Simulation summary

Calculations on ordered Ge₀.₆₂₅Si₀.₃₇₅ [Cm] (under biaxial strain of +2% in the (010) plane) with PET-OMat-S (machine-learned potential) (remark: without LO-TO splitting) yield a highest optical phonon frequency at Γ of 382 1/cm. Calculations on MoSi2-type Au2Al [I4/mmm] with r2SCAN (remark: without LO-TO splitting) yield a highest optical phonon frequency at Γ of 193 1/cm. With PBEsol, we obtain for Al₃P₂Sb [I4̄m2] ([001] axis strained uniaxially by -1%) (remark: without LO-TO splitting) a highest optical phonon frequency at Γ of 410 1/cm. With r2SCAN+D3(BJ), we obtain for ZrAs₂O₆F₂ [P3̄m1] (pressurized to 4 GPa) (remark: without LO-TO splitting) a highest optical phonon frequency at Γ of 1033 1/cm. With PBEsol, we obtain for Ag₅Sn [C2] (under biaxial strain of -3% in the (100) plane) (remark: without LO-TO splitting) a highest optical phonon frequency at Γ of 183 1/cm. Calculations on CdRuPdIn [F4̄3m] with HISS+SOC (remark: without LO-TO splitting) yield a highest optical phonon frequency at Γ of 189 1/cm. With HSE06, we obtain for ScAg2Si2 [I4/mmm] (remark: without LO-TO splitting) a highest optical phonon frequency at Γ of 535 1/cm. Calculations on Pb₃Bi₂S₆ [R3̄m] with r2SCAN+rVV10 (remark: without LO-TO splitting) yield a highest optical phonon frequency at Γ of 252 1/cm. Calculations on BaSr₃Mg₂As₄ [Cm] ([001] axis strained uniaxially by +0.75%) with PBEsol (remark: without LO-TO splitting) yield a highest optical phonon frequency at Γ of 275 1/cm. Calculations on BeZn3Te4 [I-42m] (+2% biaxial strain in the (001) plane) with PBEsol (remark: without LO-TO splitting) yield a highest optical phonon frequency at Γ of 428 1/cm. Calculations on Cd2ZnTe3 [P3m1] (+1% biaxial strain in the (0001) plane, other dimensions held) with SevenNet-0 (machine-learned potential) (remark: without LO-TO splitting) yield a highest optical phonon frequency at Γ of 154 1/cm. Calculations on Mg₂Zn₄TeSSe₄ [C2/m] (keeping the Mg₂Cd₄TeSSe₄ lattice) with r2SCAN (remark: without LO-TO splitting) yield a highest optical phonon frequency at Γ of 242 1/cm. Calculations on CsLuSeTe [R3m] with PET-MAD-S 1.6 (machine-learned potential) (remark: without LO-TO splitting) yield a highest optical phonon frequency at Γ of 159 1/cm. Calculations on NaCuHgSnSSe₃ [P1] with SevenNet-0 (machine-learned potential) (remark: without LO-TO splitting) yield a highest optical phonon frequency at Γ of 291 1/cm. With PBEsol, we obtain for In₂Ga₂N₃As [Pmm2] (under biaxial strain of +2.4% in the (010) plane) (remark: without LO-TO splitting) a highest optical phonon frequency at Γ of 529 1/cm. With PBEsol, we obtain for In6N3PAs2 [P31m] (at 2 GPa) (remark: without LO-TO splitting) a highest optical phonon frequency at Γ of 501 1/cm.